Crystal & Symmetry & System & Method & Remark & Result \\
\hline
ZrSiC2 & R3m, rhombohedral & - & GLLB-SC & - & harmonic average of the effective mass of holes over crystal directions 1.001 m₀ \\
Ru2ThGe2 & I4/mmm, tetragonal & neutral missing thorium atom (v_Th), 25-atom simulation cell, with respect to the elemental phases & GGA-PBEsol & - & formation enthalpy 5.0 eV \\
GaSe & P-6m2 & sheet, 2 layers & LDA & - & cleavage energy 0.1 J/m² \\
AlGaNP & P3m1, trigonal & (11-20) surface, slab thickness = 8.9 Å & RPBE & doubtful: it includes the strain energy of another functional's geometry & surface energy γ 0.3 J/m² \\
VSe2 & P-3m1 & sheet, 1 layer & vdW-DF-cx & not the ground state & DOS within ~0.2 eV of E_F 0.654 states/eV per atom; spin polarization around the Fermi energy -10.73 %; largest local spin magnetic moment μ_spin 0.428 μB \\
AuLi2P & P-3m1, trigonal & at a (0001) biaxial strain of +1.2%, indices referred to the ordered structure's axes & TPSS & - & DOS within ~0.4 eV of E_F 0.083 states/eV per atom \\
IrAl3 & P6_3/mmc, hexagonal & molybdenum dopant on an aluminum site (Mo_Al), 1 of 36 replaced & GGA-PBE & - & DOS within ~0.4 eV of E_F 0.337 states/eV per atom \\
NiPtFe & Cm, monoclinic & neutral carbon interstitial (C_i), 36-atom simulation cell & GGA-PBE & - & DOS within ~0.4 eV of E_F 0.945 states/eV per atom; spin polarization around the Fermi energy -47.17 %; total magnetization of the cell 44.32 μB; largest local spin magnetic moment μ_spin 2.938 μB \\